Q: What does rev-vdW-DF2//r2SCAN+rVV10 give for the reaction HF(g) → HF(surface, split or whole) on bare m-HfO2(001) + 0.9 HF(ads)/nm² in a rearranged geometry (lateral cell area of 1.05 nm²) (remark: not checked against measurements)?
A: The average reaction energy from zero to this coverage is -2.65 eV.

Q: What does HSE06//r2SCAN+rVV10 give for the reaction Cl(g) → Cl(surface) on Si(111), with one Cl on each top Si atom, after adsorbing 1.7 Cl per nm² (1.15 nm² cell) (remark: r2SCAN+rVV10 missed its lab check on metals; a rebuilt layer, which a real surface needn't reach)?
A: The average reaction energy from zero to this coverage is -1.47 eV.

Task: estimate the rev-vdW-DF2//r2SCAN+rVV10 result for the reaction O(surface) + F2(g) → 2 F(surface) + 1/2 O2(g) on initially bare α-MoO3(010), after replacing 7.0 O per nm² by 2 F each (1.29 nm² cell) (remark: not checked against measurements; a rebuilt layer, which a real surface needn't reach; the slab may be too thin).
Answer: average reaction energy from zero to this coverage -3.38 eV

Q: What does RPBE//r2SCAN+rVV10 give for the reaction NH2(surface) + 1/2 Cl2(g) → Cl(surface) + 1/2 N2(g) + H2(g) on amorphous Si3N4 with NH2 and NH (rearranged, 3.4 NH2/nm² replaced by Cl) (lateral cell area of 1.16 nm²) (remark: not checked against measurements; a rebuilt layer, which a real surface needn't reach; its edge-sharing tetrahedra may be unusually reactive; one patch of a glass that a learned potential made)?
A: The average reaction energy from zero to this coverage is -0.55 eV.

Q: What does rev-vdW-DF2//r2SCAN+rVV10 give for the reaction H(surface) + HBr(g) → Br(surface) + H2(g) on Si0.5Ge0.5(100)-(2×1) with one H per dimer atom, after substituting Br for 6.5 H per nm² (lateral cell area of 1.23 nm²) (remark: r2SCAN+rVV10 missed its lab check on metals; one random arrangement of the alloy)?
A: The average reaction energy from zero to this coverage is -0.83 eV and the average reaction energy from 4.9 per nm² to this coverage is -0.71 eV.

Q: What does RPBE//r2SCAN+rVV10 give for the reaction 1/2 H2(g) → H(surface) on surface formed by adsorbing H atoms on bare amorphous InGaZnO4 at an areal density of 6.9 nm⁻² (lateral cell area of 1.16 nm²) (remark: not checked against measurements; a rebuilt layer, which a real surface needn't reach; one patch of a glass that a learned potential made)?
A: The average reaction energy from zero to this coverage is -0.41 eV and the average reaction energy from 5.2 per nm² to this coverage is -0.41 eV.

Q: What does (RPA+rSE)@PBEsol//r2SCAN+rVV10 give for the reaction O(surface) + 2 HF(g) → 2 F(surface) + H2O(g) on restructured bare (010)-oriented beta-Ga2O3 surface after exchanging 5.1 × 10¹⁴ O atoms/cm² for 2 F apiece (lateral cell area of 1.37 nm²) (remark: not checked against measurements; a rebuilt layer, which a real surface needn't reach)?
A: The average reaction energy from zero to this coverage is -2.21 eV.

Q: What does r2SCAN+rVV10 give for the reaction HCl(g) → Cl(surface) + 1/2 H2(g) on slab of Mo(110) with preadsorbed O (0.50 ML, 2×1 pattern, threefold hollow positions) and 14.3 Cl atoms subsequently adsorbed per nm² (lateral cell area of 1.12 nm²) (remark: this method missed its lab check; a rebuilt layer, which a real surface needn't reach)?
A: The average reaction energy from zero to this coverage is -0.65 eV.